Computed values

## SrPd2PAs (space group P4mm), K substituting for Sr, 25% K
PW91 results
DOS near EF (about ±0.4 eV): 0.394 states/eV per atom

## zirconium tantalum iridium silicide (ZrTaIr2Si2) (space group Pmn2_1), point defect Si_Ir^0 (site 2 of 2), cell size N_atoms = 24
GGA-PBE results
DOS near EF (about ±0.4 eV): 0.415 states/eV per atom

## sodium platinum boride (NaPt3B) (space group P6/mmm), point defect V_Na^0 (14-fold site), cell size N_atoms = 30
rSCAN results
DOS near EF (about ±0.4 eV): 0.283 states/eV per atom

## Mg2Ag3In3 (space group P-6m2)
GGA-PBE results
remark: doubtful
DOS near EF (about ±0.4 eV): 0.343 states/eV per atom

## AgCu2 intermetallic (space group P-3m1), point defect Cd_Ag, 1-in-9 replacement
GGA-PBEsol results
remark: doubtful
DOS near EF (about ±0.4 eV): 0.306 states/eV per atom

## lithium thallium telluride (Li3TlTe3) (space group Pm-3m)
r²SCAN results
remark: doubtful
DOS near EF (about ±0.4 eV): 0.338 states/eV per atom

## HgGeO3 (space group R32)
rSCAN results
DOS near EF (about ±0.4 eV): 0.022 states/eV per atom

## Sn2Si3C2Ge3 (space group Cm)
r²SCAN results
DOS near EF (about ±0.4 eV): 0.128 states/eV per atom

## lead nickel tin sulfide (PbNi3SnS2) (space group R-3m), point defect Ga_Pb, 1-in-4 replacement
GGA-PBE results
remark: doubtful
DOS near EF (about ±0.4 eV): 0.511 states/eV per atom

## Ti2Pt6Si7Ge (space group P1), far pair
GGA-PBE results
DOS near EF (about ±0.4 eV): 0.507 states/eV per atom
E_int of the pair (< 0 for attraction): -0.029 eV

## rhenium molybdenum oxide (ReMoO6) (space group P4/mmm)
r²SCAN results
DOS near EF (about ±0.4 eV): 0.155 states/eV per atom

## iron chromium sulfide (FeCr2S4) (space group I4_1/amd), point defect Co_Cr, 1-in-8 replacement
rev-vdW-DF2 results
DOS near EF (about ±0.4 eV): 0.561 states/eV per atom
spin polarisation of the electronic states near the Fermi level: 64.97 %
net magnetic moment of the simulation cell (spin only): 5.436 Bohr magnetons
maximum local spin moment: 2.728 Bohr magnetons

## Au3Cu intermetallic (space group Pm-3m)
SCAN results
DOS near EF (about ±0.4 eV): 0.287 states/eV per atom

## TiAu4 intermetallic (space group I4/m), point defect Ta_Ti, dopant: Ta, 25%
r²SCAN results
remark: doubtful
DOS near EF (about ±0.4 eV): 0.548 states/eV per atom

## Ni3Al4 intermetallic (space group C2/m)
GGA-PBE results
DOS near EF (about ±0.4 eV): 0.268 states/eV per atom

## Mo4SSeTe6, point defect V_Mo^0 (next to 2 Mo, 1 S and 5 Te) in a sheet, cell size N_atoms = 24
GGA-PBE results
DOS near EF (about ±0.4 eV): 0.410 states/eV per atom